With DFT-r2SCAN, we obtain for an O atom (neighbours Ga at 1.90 Å (which has 4 O), Ga at 2.02 Å (5 O), In at 2.04 Å (4 O); 3.97 Å from the defect) at an O vacancy (charge +2; the missing O was bonded to 3 Ga; nearest metals Ga at 2.1 Å, Ga at 2.4 Å, Ga at 2.5 Å, In at 3.2 Å and Ga at 3.3 Å) in amorphous In-Ga-O with In:Ga = 1:2 (remark: not checked against measurements; a learned potential made the glass; without the cell's charged background, about 0.2 eV higher per unit of positive charge; with the core hole its sign may differ) an initial-state ΔBE(O 1s) vs. the O mean in the defect-free film of 0.29 eV and an O 1s binding energy shift in the initial-state approximation, relative to the same atom without the defect of 0.96 eV. With DFT-r2SCAN, we obtain for a Si dangling bond (backed by three O) with added F near the interface of SiO2 on Si0.75Ge0.25(001) strained to Si (3.6 Å into the amorphous SiO2 from interface 2) (remark: one site in one model; the site was built around H, so may be tight; a lower structure may be missing; not checked against measurements) an Eb,F (positive if bound) w.r.t. interstitial F 5.3 Å into amorphous SiO2 at EF = EV(Si0.75Ge0.25) of 3.86 eV, an EB for F relative to F_i 5.3 Å into a-SiO2 (EF at Si0.75Ge0.25 midgap, EB > 0 bound) of 3.58 eV and a F dissociation energy to an interstitial site 5.3 Å into a-SiO2, EF at the Si0.75Ge0.25 CBM (positive if bound) of 3.29 eV. Calculations on the S_{Ge}-V_{Ge} associate in Ge-I (at the measured lattice, charge +1, spin 1/2, about Cs symmetry, nucleus: Ge with 4 Ge at 2.44 to 2.47 Å, 4.19 Å from the atom with the most spin, mean of 2 alike) with PBEsol on HSE06 geometries (remark: probably depends on the cell's size; sensitive to the k-mesh) yield a Voronoi atomic spin population ρ of 0.031 electrons. Calculations on grain-boundary diffusion of Sb along the (11-22)[1-100] symmetric tilt boundary of hcp Ru with DFT-PBEsol (remark: the same calculation in r2SCAN missed its lab check) yield a migration energy of the Sb–vacancy pair on Ru sites along [1-100] of 2.29 eV and a migration energy of the Sb–vacancy pair on Ru sites along [11-2-3] of 1.88 eV. With rev-vdW-DF2, we obtain for a ZrS2 monolayer on a polar CuInP2Se6 monolayer (√3×√3 on 1×1 cells, rotated by 30°, the polar layer strained to fit, the polar layer's dipole away from ZrS2, which lies on its side without the Cu) (remark: not checked against measurements) a valence band discontinuity (Ev of ZrS2 minus Ev of the polar layer) of -0.724 eV, a vacuum-aligned VBM of ZrS2 (vacuum taken below the polar layer) of -6.157 eV, a ΔEC (ZrS2 − polar layer) of -0.586 eV and a conduction-band minimum (CBM) energy of ZrS2, with the vacuum level below the polar layer set to zero of -5.037 eV. Calculations on the removal of one surface atom as MoBr4(g) on clean Mo(211) surface after uptake of 6.2 Br atoms/nm² (0.97 nm² cell) with r²SCAN+rVV10 (remark: not checked against measurements; an upper bound; r2SCAN+rVV10's magnetism here may be an artefact) yield a removal energy at the easiest site found, with any ligands taken from the surface of 9.48 eV. With HSE06 ΔSCF on r²SCAN+rVV10 geometries, we obtain for an O atom (in C2H3O2; bonded to C, and to 2 Y of the surface) of reacted acetic acid (split into C2H3O2 (on Y) and H (on O)) on Y2O3(111) (bixbyite, fluorinated, bridging F at 3.1 nm⁻²) (coverage 0.52 per nm²) (remark: not checked against measurements; other products may be lower) an O 1s binding energy shift relative to O bonded to C in gas-phase AcOH of -1.59 eV. With r²SCAN+rVV10, we obtain for the reaction O-H* + NbCl5 → O-NbCl4* + HCl (first ligand exchange) on hydroxylated monoclinic HfO2(-111) surface bearing 2.3 terminal OH and 2.3 bridging OH per nm² (1.31 nm² cell) (remark: not checked against measurements) a ΔE from infinitely separated reactants to infinitely separated products for the best of the sites tested of -2.15 eV. Calculations on the Mn_{Ga}-Be_{i} associate in α-GaN (charge +2, spin 2, about Cs symmetry, nucleus: Ga with 4 N at 1.93 to 1.97 Å, 3.2 Å from the atom with the most spin, mean of 2 alike) with r²SCAN on HSE06 geometries (remark: the isotropic part lacks core polarization; in a test radical the isotropic part was over 25% off the all-electron value) yield a gallium-69 contact hyperfine constant of 20.6 MHz and a b(⁶⁹Ga) (axial hf term, A∥ = a + 2b) of 1.32 MHz. Calculations on Ar_{i} in cubic PtAl2 (space group Fm-3m) (most stable site, Ar takes a site of Pt and pushes that atom out, Ar next to 8 Al and 1 Pt, host Pt displaced off the lattice sites) with DFT-r2SCAN yield a Bader charge on Ar of -0.20 e and a V_Bader(Ar) of 22.2 Å3. Calculations on gaseous SiFCl2 (name: dichlorofluorosilyl radical) with binary-encounter-Bethe (BEB) theory on G0W0 levels//ωB97X-D3(BJ) (remark: not checked against measurements) yield an electron collisional ionisation rate coefficient in a Maxwellian plasma with kT_e = 2 eV of 1.6e-16 m³/s, an electron collisional ionisation rate coefficient in a Maxwellian plasma with kT_e = 3 eV of 1.6e-15 m³/s, an electron collisional ionisation rate coefficient in a Maxwellian plasma with kT_e = 5 eV of 1.2e-14 m³/s and an electron collisional ionisation rate coefficient in a Maxwellian plasma with kT_e = 10 eV of 6.6e-14 m³/s. With ωB97M-V//ωB97X-D3(BJ), we obtain for the product-side complex on the gas-phase ligand-exchange pathway from RuCl4 + AlH(CH3)2 to RuHCl3 + Al(CH3)2Cl (singlet) (remark: not checked against measurements; a ground state's spin is unsure; spin-contaminated) an enthalpy at 298 K with respect to the infinitely separated reactants of -256.9 kJ mol⁻¹.